## Li–Br pair (neutral atoms, isolated), lowest-energy state found, with respect to the isolated atoms
scalar-relativistic LDA results
remark: not checked against measurements
interaction energy (1.4 Å apart): 1.794 eV
interaction energy (1.5 Å apart): -0.597 eV
interaction energy (1.6 Å apart): -2.228 eV
interaction energy (1.8 Å apart): -4.008 eV

## Co–Cu pair (neutral atoms, isolated), lowest-energy state found, with respect to the isolated atoms
scalar-relativistic Hartree-Fock results
remark: not checked against measurements
interaction energy (0.25 Å apart): 8300.2 eV
interaction energy (0.3 Å apart): 5373.7 eV
interaction energy (0.35 Å apart): 3672.7 eV
interaction energy (0.4 Å apart): 2528.9 eV
interaction energy (0.45 Å apart): 1726.2 eV
interaction energy (0.5 Å apart): 1203.8 eV

## pair of neutral Cs atoms in vacuum, lowest-energy state found, with respect to the isolated atoms
scalar-relativistic CCSD(T) results
remark: not checked against measurements
interaction energy (0.9 Å apart): 550.4 eV
interaction energy (1 Å apart): 370.6 eV
interaction energy (1.1 Å apart): 258.6 eV
interaction energy (1.2 Å apart): 185.8 eV
interaction energy (1.3 Å apart): 136.2 eV
interaction energy (1.4 Å apart): 101.1 eV

## Mg–Cl pair (neutral atoms, isolated), lowest-energy state found, with respect to the isolated atoms
scalar-relativistic PBE0 results
remark: not checked against measurements
interaction energy (0.125 Å apart): 10366.2 eV
interaction energy (0.15 Å apart): 7611.7 eV
interaction energy (0.2 Å apart): 4439.6 eV
interaction energy (0.25 Å apart): 2788.9 eV
interaction energy (0.3 Å apart): 1870.6 eV
interaction energy (0.35 Å apart): 1330.1 eV

## Mg–Mn pair (neutral atoms, isolated), lowest-energy state found, with respect to the isolated atoms
scalar-relativistic CCSD(T) results
remark: not checked against measurements
interaction energy (0.45 Å apart): 843.1 eV
interaction energy (0.5 Å apart): 617.8 eV
interaction energy (0.6 Å apart): 359.4 eV
interaction energy (0.7 Å apart): 227.2 eV
interaction energy (0.9 Å apart): 97.00 eV
interaction energy (1 Å apart): 62.75 eV

## pair of neutral Ga atoms in vacuum, lowest-energy state found, with respect to the isolated atoms
scalar-relativistic Hartree-Fock results
remark: not checked against measurements
interaction energy (2 Å apart): 0.950 eV
interaction energy (2.2 Å apart): 0.045 eV

## S–Ge pair (neutral atoms, isolated), lowest-energy state found, with respect to the isolated atoms
scalar-relativistic ωB97M-V results
remark: not checked against measurements
interaction energy (0.2 Å apart): 9648.2 eV
interaction energy (0.25 Å apart): 5993.9 eV
interaction energy (0.3 Å apart): 3870.5 eV
interaction energy (0.35 Å apart): 2614.8 eV
interaction energy (0.4 Å apart): 1845.0 eV
interaction energy (0.45 Å apart): 1351.9 eV

## Mo–Re pair (neutral atoms, isolated), lowest-energy state found, with respect to the isolated atoms
scalar-relativistic ωB97M-V results
remark: not checked against measurements; lacks spin-orbit coupling, which matters here
interaction energy (1.8 Å apart): 0.007 eV
interaction energy (2 Å apart): -1.480 eV

## Co–Pb pair (neutral atoms, isolated), lowest-energy state found, with respect to the isolated atoms
scalar-relativistic LDA results
remark: not checked against measurements
interaction energy (0.35 Å apart): 7843.5 eV
interaction energy (0.4 Å apart): 5358.1 eV
interaction energy (0.45 Å apart): 3788.1 eV
interaction energy (0.5 Å apart): 2735.0 eV
interaction energy (0.6 Å apart): 1455.1 eV
interaction energy (0.7 Å apart): 808.7 eV

## Sc–Ga pair (neutral atoms, isolated), lowest-energy state found, with respect to the isolated atoms
scalar-relativistic CCSD(T) results
remark: not checked against measurements
interaction energy (1.1 Å apart): 64.65 eV
interaction energy (1.2 Å apart): 42.43 eV
interaction energy (1.3 Å apart): 28.10 eV
interaction energy (1.4 Å apart): 18.83 eV
interaction energy (1.5 Å apart): 12.76 eV
interaction energy (1.6 Å apart): 8.715 eV

## O–Co pair (neutral atoms, isolated), lowest-energy state found, with respect to the isolated atoms
scalar-relativistic CCSD(T) results
remark: not checked against measurements
interaction energy (0.9 Å apart): 37.21 eV
interaction energy (1 Å apart): 20.21 eV
interaction energy (1.1 Å apart): 9.631 eV
interaction energy (1.2 Å apart): 3.219 eV
interaction energy (1.3 Å apart): -0.375 eV
interaction energy (1.4 Å apart): -2.416 eV

## Ag–Bi pair (neutral atoms, isolated), lowest-energy state found, with respect to the isolated atoms
scalar-relativistic Hartree-Fock results
remark: not checked against measurements
interaction energy (0.4 Å apart): 8596.5 eV
interaction energy (0.45 Å apart): 6022.5 eV
interaction energy (0.5 Å apart): 4368.3 eV
interaction energy (0.6 Å apart): 2466.8 eV
interaction energy (0.7 Å apart): 1437.6 eV
interaction energy (0.8 Å apart): 858.9 eV

## an isolated pair of neutral Sr and Bi atoms, lowest electronic state found, relative to the separate atoms
scalar-relativistic MP2 results
remark: not checked against measurements
interaction energy (0.45 Å apart): 5179.2 eV
interaction energy (0.5 Å apart): 3709.0 eV
interaction energy (0.6 Å apart): 2048.7 eV
interaction energy (0.7 Å apart): 1214.4 eV
interaction energy (0.8 Å apart): 740.2 eV
interaction energy (0.9 Å apart): 461.6 eV

## In–Os pair (neutral atoms, isolated), lowest-energy state found, with respect to the isolated atoms
scalar-relativistic CCSD(T) results
remark: not checked against measurements; lacks spin-orbit coupling, which matters here
interaction energy (2.2 Å apart): -0.679 eV
interaction energy (2.4 Å apart): -1.815 eV

## an isolated pair of neutral Ge atoms, lowest electronic state found, relative to the separate atoms
scalar-relativistic PBE0 results
remark: not checked against measurements
interaction energy (0.6 Å apart): 898.0 eV
interaction energy (0.7 Å apart): 528.3 eV
interaction energy (0.8 Å apart): 297.7 eV
interaction energy (0.9 Å apart): 171.5 eV
interaction energy (1 Å apart): 102.7 eV
interaction energy (1.1 Å apart): 63.29 eV

## an isolated pair of neutral P and Sn atoms, lowest electronic state found, relative to the separate atoms
scalar-relativistic CCSD(T) results
remark: not checked against measurements
interaction energy (2 Å apart): -1.691 eV
interaction energy (2.2 Å apart): -2.451 eV

## an isolated pair of neutral Ga and Ge atoms, lowest electronic state found, relative to the separate atoms
scalar-relativistic r2SCAN results
remark: not checked against measurements
interaction energy (1.2 Å apart): 39.23 eV
interaction energy (1.3 Å apart): 24.68 eV
interaction energy (1.4 Å apart): 15.35 eV
interaction energy (1.5 Å apart): 9.238 eV
interaction energy (1.6 Å apart): 5.203 eV
interaction energy (1.8 Å apart): 0.812 eV

## Rh–W pair (neutral atoms, isolated), lowest-energy state found, with respect to the isolated atoms
scalar-relativistic r2SCAN results
remark: not checked against measurements; lacks spin-orbit coupling, which matters here
interaction energy (1.1 Å apart): 135.9 eV
interaction energy (1.2 Å apart): 80.87 eV
interaction energy (1.3 Å apart): 47.04 eV
interaction energy (1.4 Å apart): 26.19 eV
interaction energy (1.5 Å apart): 13.43 eV
interaction energy (1.6 Å apart): 5.752 eV

## an isolated pair of neutral Si and In atoms, lowest electronic state found, relative to the separate atoms
scalar-relativistic ωB97M-V results
remark: not checked against measurements
interaction energy (0.6 Å apart): 745.7 eV
interaction energy (0.7 Å apart): 461.3 eV
interaction energy (0.8 Å apart): 284.9 eV
interaction energy (0.9 Å apart): 174.7 eV
interaction energy (1 Å apart): 109.2 eV
interaction energy (1.1 Å apart): 70.04 eV

## Al–I pair (neutral atoms, isolated), lowest-energy state found, with respect to the isolated atoms
scalar-relativistic CCSD(T) results
remark: not checked against measurements; less sure, as one determinant describes the pair poorly
interaction energy (0.5 Å apart): 1302.1 eV

## an isolated pair of neutral N and Au atoms, lowest electronic state found, relative to the separate atoms
scalar-relativistic PBE0 results
remark: not checked against measurements
interaction energy (1.1 Å apart): 30.52 eV
interaction energy (1.2 Å apart): 17.01 eV
interaction energy (1.3 Å apart): 8.738 eV
interaction energy (1.4 Å apart): 3.774 eV
interaction energy (1.5 Å apart): 0.888 eV
interaction energy (1.6 Å apart): -0.707 eV

## Fe–Cu pair (neutral atoms, isolated), lowest-energy state found, with respect to the isolated atoms
scalar-relativistic r2SCAN results
remark: not checked against measurements
interaction energy (0.25 Å apart): 8049.6 eV
interaction energy (0.3 Å apart): 5205.4 eV
interaction energy (0.35 Å apart): 3555.3 eV
interaction energy (0.4 Å apart): 2482.5 eV
interaction energy (0.45 Å apart): 1699.6 eV
interaction energy (0.5 Å apart): 1186.1 eV

## Ru–Rh pair (neutral atoms, isolated), lowest-energy state found, with respect to the isolated atoms
scalar-relativistic MP2 results
remark: not checked against measurements
interaction energy (0.9 Å apart): 316.2 eV
interaction energy (1 Å apart): 187.0 eV
interaction energy (1.1 Å apart): 110.7 eV
interaction energy (1.2 Å apart): 64.62 eV
interaction energy (1.3 Å apart): 36.32 eV

## N–V pair (neutral atoms, isolated), lowest-energy state found, with respect to the isolated atoms
scalar-relativistic r2SCAN results
remark: not checked against measurements; r2SCAN's free V atom has a configuration that isn't the lowest in CCSD(T)
interaction energy (0.7 Å apart): 110.3 eV
interaction energy (0.8 Å apart): 59.10 eV
interaction energy (0.9 Å apart): 30.72 eV
interaction energy (1 Å apart): 15.01 eV
interaction energy (1.1 Å apart): 5.904 eV
interaction energy (1.2 Å apart): 0.503 eV